| Crystal | Symmetry | System | measured | Method | Result |
|---|---|---|---|---|---|
| hexagonal Cu1 Ir1 | P-6m2, #187 | - | - | DFT (PBEsol) | density 16.27 g/cm³; mean distance to the nearest neighbour 2.632 Å; lattice constant a 2.653 Å; lattice constant c 4.282 Å; mean distance from the Ir site to its 12 nearest neighbours 2.643 Å |
| cubic Cd1 Mg2 | Fm-3m, #225 | - | - | DFT (PBEsol) | density 3.605 g/cm³; lattice constant a 6.669 Å |
| rhombohedral Cu1 Nb1 O3 | R-3, #148 | - | - | DFT (r2SCAN) | density 5.973 g/cm³; mean distance to the nearest neighbour 1.949 Å; lattice constant a 5.258 Å; lattice constant c 14.24 Å; shortest distance from Cu to another atom 2.062 Å |
| V4AlTe8 | F-43m | - | - | DFT (PBE) | density 6.040 g/cm³; mean distance to the nearest neighbour 2.662 Å; lattice constant a 11.12 Å; mean distance from the Te site to its first shell of neighbours 2.757 Å |
| wurtzite CdTe | - | - | density = 5.9 g/cm³ (wurtzite, 300 K), a = 4.57, c = 7.47 Å (hexagonal) | DFT (PBE) | density 5.492 g/cm³; mean distance to the nearest neighbour 2.866 Å; lattice constant a 4.676 Å; lattice constant c 7.665 Å; mean distance from the Cd site to its 4 nearest neighbours 2.867 Å |
| Zr2PtNiSi2 | P21/m | - | - | DFT (PBEsol) | density 8.880 g/cm³; mean distance to the nearest neighbour 2.499 Å; lattice constant a 6.508 Å; lattice constant b 3.837 Å; lattice constant c 7.375 Å; β of the conventional cell 90.79 ° |
| orthorhombic F3 N3 Pb2 Ru2 | Fmm2, #42 | - | - | DFT (PBE) | density 6.561 g/cm³; lattice constant c 7.291 Å |
| Cd2STe | Cm | - | - | DFT (PBEsol) | density 6.622 g/cm³; mean distance to the nearest neighbour 2.696 Å; lattice constant a 7.362 Å; lattice constant b 3.907 Å; lattice constant c 7.299 Å; β of the conventional cell 113.3 ° |
| orthorhombic Ge2 O6 Sn1 | C222, #21 | - | - | DFT (PBEsol) | density 3.628 g/cm³; lattice constant a 5.493 Å; lattice constant b 9.794 Å; lattice constant c 6.126 Å |
| orthorhombic B4 Co1 Fe7 | Cmm2, #35 | - | - | DFT (PBEsol) | density 7.956 g/cm³; mean distance to the nearest neighbour 2.111 Å; lattice constant a 4.151 Å; lattice constant b 7.021 Å; lattice constant c 7.062 Å; mean distance from the Co site to its 15 nearest neighbours 2.449 Å |
| orthorhombic Al2 In1 N4 Sc1 | Cmmm, #65 | - | - | DFT (PBEsol) | density 5.418 g/cm³; mean distance to the nearest neighbour 2.162 Å |
| cubic Mn2 O3 | Ia-3, #206 | -0.75% axial strain in the [001] direction | unstrained Mn2 O3 (α, Ia-3): density = 4.89 g/cm³ (298 K) | DFT (PBEsol) | density 5.090 g/cm³; mean distance to the nearest neighbour 1.915 Å; shortest distance from Mn to its first shell of neighbours 1.907 Å; longest distance from Mn to its first shell of neighbours 2.224 Å; mean transverse strain 0.243 % |